Computed values

Compound  Symmetry  System  Method  Nearest-neighbor Ru-Al distance (charge state +2) [Å]  Nearest-neighbor Ru-Al distance (charge state +1) [Å]  Nearest-neighbor Ru-Al distance (charge state 0) [Å]
In3AlAs4  P-43m  interstitial ruthenium atom, ordered phase of the alloy  r2SCAN+rVV10  2.58  2.52  2.46